Within r²SCAN+rVV10 on rev-vdW-DF2 geometries, an ordered monolayer of C6H6O (R-OH → RO* + H*, R = phenyl, H* on a surface anion) on clean α-Al2O3(0001) surface (remark: this kind of calculation missed its lab check) is found to have an optimal packing density among 2.56, 3.41 and 5.11 (lowest energy per molecule) of 3.41 molecules/nm².
An ordered monolayer of the sulfonic acid C10H5F17O3S (R-SO3H → RSO3* + H*, R = 1H,1H,2H,2H-perfluorodecyl, H* on a surface anion) on bare Cu2O(111) was studied in optB88-vdW on rev-vdW-DF2 geometries (remark: this kind of calculation missed its lab check; a non-stoichiometric surface may be more stable; at one density or more, includes a rearrangement of the surface), where its optimal packing density among 1.61, 2.15 and 3.23 (lowest energy per molecule) equals 3.23 molecules/nm².
An ordered monolayer of the phosphonic acid C11H25O4P (R-PO(OH)2 → RPO3H* + ½ H2, R = 11-hydroxyundecyl) on clean W(110) single-crystal surface was studied in r²SCAN+rVV10 on rev-vdW-DF2 geometries (remark: this kind of calculation missed its lab check), where its optimal packing density among 3.54, 4.04 and 4.72 (lowest energy per molecule) equals 4.72 molecules/nm².
Within BEEF-vdW on rev-vdW-DF2 geometries, an ordered monolayer of the phosphonic acid C8H19O3P (R-PO(OH)2 → RPO3H* + ½ H2, R = octyl) on clean Au(111) single-crystal surface (remark: this kind of calculation missed its lab check; without the herringbone reconstruction) is found to have an optimal packing density among 3.43, 3.92 and 4.58 (lowest energy per molecule) of 3.43 molecules/nm².
Within r²SCAN+rVV10 on rev-vdW-DF2 geometries, an ordered monolayer of the thiol C12H10S (R-SH → RS* + ½ H2, R = biphenyl-4-yl) on bare TiN(100) surface (remark: this kind of calculation missed its lab check) is found to have an optimal packing density among 3.2, 3.74 and 4.48 (lowest energy per molecule) of 3.20 molecules/nm².
Within rev-vdW-DF2, an ordered monolayer of the thiol C18H38S (R-SH → RS* + ½ H2, R = octadecyl) on clean Ir(111) single-crystal surface (remark: this kind of calculation missed its lab check) is found to have an optimal packing density among 3.93, 4.49 and 5.24 (lowest energy per molecule) of 3.93 molecules/nm².
Within BEEF-vdW on rev-vdW-DF2 geometries, an ordered monolayer of the thiol C12H23F3S (R-SH → RS* + ½ H2, R = 12,12,12-trifluorododecyl) on clean Ru(0001) single-crystal surface (remark: this kind of calculation missed its lab check) is found to have an optimal packing density among 3.17, 3.97 and 4.54 (lowest energy per molecule) of 3.97 molecules/nm².
Within rev-vdW-DF2, an ordered monolayer of the amine C4H11N (R-NH2 → RNH2*, R = butyl) on (001) face of bare monoclinic WO3 (remark: this kind of calculation missed its lab check) is found to have a grafting density σ with the lower energy per molecule (tested at 1.84 and 3.69) of 3.69 molecules/nm².
Within r²SCAN+rVV10 on rev-vdW-DF2 geometries, an ordered monolayer of the alcohol C12H26O (R-OH → RO* + H*, R = dodecyl, H* on a surface anion) on pristine anatase TiO2(101) (remark: this kind of calculation missed its lab check; at one density or more, protons moved, so the layer isn't quite the equation's product) is found to have an optimal packing density among 2.58, 3.45 and 5.17 (lowest energy per molecule) of 5.17 molecules/nm².
Within rev-vdW-DF2, an ordered monolayer of the phosphonic acid C6H7O3P (R-PO(OH)2 → RPO3* + H2, R = phenyl) on clean Co(0001) single-crystal surface (remark: this kind of calculation missed its lab check) is found to have an optimal packing density among 3.17, 3.81 and 4.76 (lowest energy per molecule) of 4.76 molecules/nm².
Within BEEF-vdW on rev-vdW-DF2 geometries, an ordered monolayer of the phosphonic acid C6H6F9O3P (R-PO(OH)2 → RPO3H* + H*, R = 1H,1H,2H,2H-perfluorohexyl, H* on a surface anion) on (-111) face of bare monoclinic HfO2 (remark: this kind of calculation missed its lab check; at one density or more, protons moved, so the layer isn't quite the equation's product) is found to have a grafting density σ with the lower energy per molecule (tested at 2.29 and 3.44) of 2.29 molecules/nm².
Within rev-vdW-DF2, an ordered monolayer of the thiol C8H18S (R-SH → RS* + H*, R = octyl, H* on a surface anion) on bare AlN(10-10) surface (remark: this kind of calculation missed its lab check) is found to have an optimal packing density among 2.59, 3.24 and 4.32 (lowest energy per molecule) of 3.24 molecules/nm².
Within rev-vdW-DF2, an ordered monolayer of the thiol C2H6S (R-SH → RS* + H*, R = ethyl, H* on a surface anion) on (-111) face of bare monoclinic ZrO2 (remark: this kind of calculation missed its lab check; at one density or more, protons moved, so the layer isn't quite the equation's product) is found to have a grafting density σ with the lower energy per molecule (tested at 2.25 and 4.51) of 2.25 molecules/nm².
An ordered monolayer of the phosphonic acid C2H7O3P (R-PO(OH)2 → RPO3H* + ½ H2, R = ethyl) on clean Cu(111) single-crystal surface was studied in rev-vdW-DF2 (remark: this kind of calculation missed its lab check), where its optimal packing density among 3.64, 4.55 and 5.21 (lowest energy per molecule) equals 4.55 molecules/nm².
An ordered monolayer of the silanetriol C10H7F17O3Si (O-H* + R-Si(OH)3 → O-Si(OH)2R* + H2O, R = 1H,1H,2H,2H-perfluorodecyl) on (0001) face of α-quartz (SiO2) carrying 9.7 geminal silanol groups per square nanometre was studied in rev-vdW-DF2 (remark: this kind of calculation missed its lab check; the silanes aren't cross-linked), where its grafting density σ with the lower energy per molecule (tested at 2.44 and 3.25) equals 2.44 molecules/nm².
Within BEEF-vdW on rev-vdW-DF2 geometries, an ordered monolayer of the thiol C8H18S (R-SH → RS* + ½ H2, R = octyl) on clean Rh(111) single-crystal surface (remark: this kind of calculation missed its lab check) is found to have an optimal packing density among 4.02, 4.6 and 5.36 (lowest energy per molecule) of 4.02 molecules/nm².
An ordered monolayer of the thiol C12H10S (R-SH → RS* + ½ H2, R = biphenyl-4-yl) on clean Mo(110) single-crystal surface was studied in optB88-vdW on rev-vdW-DF2 geometries (remark: this kind of calculation missed its lab check), where its optimal packing density among 3.58, 4.09 and 4.77 (lowest energy per molecule) equals 3.58 molecules/nm².
An ordered monolayer of the thiol C12H26S (R-SH → RS* + ½ H2, R = dodecyl) on clean Ag(111) single-crystal surface was studied in rev-vdW-DF2 (remark: this kind of calculation missed its lab check; without the metal adatoms that real thiolates bind), where its optimal packing density among 3.97, 4.63 and 5.56 (lowest energy per molecule) equals 4.63 molecules/nm².
Within optB88-vdW on rev-vdW-DF2 geometries, an ordered monolayer of the silanetriol C11H26O4Si (O-H* + R-Si(OH)3 → O-Si(OH)2R* + H2O, R = 11-hydroxyundecyl) on OH/NH-terminated β-Si3N4(0001) (6.0 and 6.0 nm⁻², respectively) (remark: this kind of calculation missed its lab check; the silanes aren't cross-linked) is found to have a grafting density σ with the lower energy per molecule (tested at 2 and 4) of 2.00 molecules/nm².
An ordered monolayer of the alkene C8H7F9 (Si-H* + R-CH=CH2 → Si-CH2CH2R*, R = 1H,1H,2H,2H-perfluorohexyl) on H-terminated Si(100)-(2×1) (one H per dimer atom) was studied in optB88-vdW on rev-vdW-DF2 geometries (remark: this kind of calculation missed its lab check), where its grafting density σ with the lower energy per molecule (tested at 2.26 and 3.38) equals 3.38 molecules/nm².